amorphous SiOCN with 11 at.% H (Si40O40N18C10H14 model), reaction Si-C + H2 → Si-H + H-C of one molecule with one Si-C bond, for cleavage of one typical 1.84 Å bond between the Si under attack (bound to 1 O, 2 N, 1 C) and the departing C (bound to 2 H, 2 Si, at 106°, 113° and 114° to that bond) by r2SCAN+rVV10 (remark: the glass is a bond-switching model) => zero-point correction to the energy of the molecule beside the bond before it reacts (relative to the free gas and the empty glass) 0.04 eV, zero-point correction to the reaction energy (from the free gas and the empty glass) 0.33 eV
amorphous Zr2Al2O7, reaction Al-O + H2O → Al-OH + H-O of one molecule with one Al-O bond, at one 1.81 Å bond picked as typical, with the attacked Al bonded to 5 O, and the leaving O to 1 Al and 2 Zr at angles of 112° and 133° to the bond by r2SCAN+rVV10 (remark: a learned potential made the glass; other bonds change too) => zero-point correction to the energy of the molecule beside the bond before it reacts (relative to the free gas and the empty glass) 0.11 eV
HfO2 in non-crystalline form, reaction Hf-O + H2 → Hf-H + H-O of one molecule with one Hf-O bond, single representative site, r(Hf–O) = 2.17 Å, 7 O on the attacked Hf, 4 Hf on the leaving O, angles to the bond 101°/106°/130° by r2SCAN+rVV10 (remark: a learned potential made the glass) => zero-point correction to the energy of the molecule beside the bond before it reacts (relative to the free gas and the empty glass) 0.17 eV
a-SiC:H (42 at.% H, Si40C44H60), reaction Si-CH3 + H2O → Si-OH + CH4 of one molecule with one Si-CH3 bond, at one typical 1.88 Å bond of the attacked SiC4 unit, leaving-group C attached to 3 H and 1 Si, its other bonds at 106°, 108° and 120° to this one by r2SCAN+rVV10 (remark: the glass is a bond-switching model) => zero-point correction to the energy of the molecule beside the bond before it reacts (relative to the free gas and the empty glass) 0.08 eV, zero-point correction to the transition-state energy (relative to the free gas and the empty glass) -0.04 eV, zero-point correction to the reaction energy (from the free gas and the empty glass, with the by-product removed to the gas) 0.01 eV
hydrogenated amorphous silicon carbon nitride (SiCN:H) with 39 at.% H (model composition Si36N22C28H54), reaction Si-CH3 + H2O → Si-OH + CH4 of one molecule with one Si-CH3 bond, for one 1.85 Å Si–C bond selected for low product energy, attacked Si coordinated by 2 N and 2 C, leaving C by 3 H and 1 Si, at 108°, 110° and 114° to the breaking bond by r2SCAN+rVV10 (remark: the glass is a bond-switching model) => zero-point correction to the energy of the molecule beside the bond before it reacts (relative to the free gas and the empty glass) 0.07 eV, zero-point correction to the transition-state energy (relative to the free gas and the empty glass) -0.02 eV, zero-point correction to the reaction energy (from the free gas and the empty glass, with the by-product removed to the gas) 0.01 eV
amorphous phosphosilicate with a 1:8 phosphorus-to-silicon atom ratio (represented by Si32P4O74), reaction Si-O + H2 → Si-H + H-O of one molecule with one Si-O bond, one typical bond, r = 1.62 Å, θ(Si–O–Si) = 148°, nearest neighbors of attacked Si: 4 O, of leaving O: 2 Si by r2SCAN+rVV10 (remark: the glass is a bond-switching model) => zero-point correction to the energy of the molecule beside the bond before it reacts (relative to the free gas and the empty glass) 0.10 eV, zero-point correction to the transition-state energy (relative to the free gas and the empty glass) 0.13 eV, zero-point correction to the reaction energy (from the free gas and the empty glass) 0.26 eV
hydrogenated amorphous silicon carbon nitride (SiCN:H) with 21 at.% H (model composition Si46N32C26H28), reaction Si-H + HF → Si-F + H2 of one molecule with one Si-H bond, at one 1.49 Å bond picked as typical, with the attacked Si bonded to H at 1.49, N at 1.80, C at 1.88 and C at 1.96 Å, and the leaving H to 1 Si by r2SCAN+rVV10 (remark: the glass is a bond-switching model; this glass's gap and easiest reactions may be those of defects) => zero-point correction to the energy of the molecule beside the bond before it reacts (relative to the free gas and the empty glass) 0.04 eV, zero-point correction to the transition-state energy (relative to the free gas and the empty glass) -0.01 eV, zero-point correction to the reaction energy (from the free gas and the empty glass, with the by-product removed to the gas) -0.14 eV
amorphous SiBCN with 8% H (modelled as Si28B24N54C8H10), reaction B-C + H2 → B-H + H-C of one molecule with one B-C bond, at one 1.72 Å bond picked for a low transition state, with the attacked B bonded to 1 N and 2 C, and the leaving C to 4 B at angles of 87°, 109° and 119° to the bond by r2SCAN+rVV10 (remark: the glass is a bond-switching model; this glass's gap and easiest reactions may be those of defects) => zero-point correction to the energy of the molecule beside the bond before it reacts (relative to the free gas and the empty glass) 0.04 eV, zero-point correction to the reaction energy (from the free gas and the empty glass) 0.28 eV